Compound; System; Theory; Remark; Shortest Zn-Ni distance [Å]; Shortest Zn-Al distance [Å]; Bader charge of the Zn solute [e]; Expansion normal to the boundary, relative to the clean one [Å]
NiAl (CsCl structure) Σ3 (111)[1-10] STGB containing Zn substituted for Al; number of solute atoms per unit GB area = 7.04 nm⁻²; r2SCAN meta-GGA; the solute's site lies off the boundary plane; 2.36; 2.81; 0.14; 0.00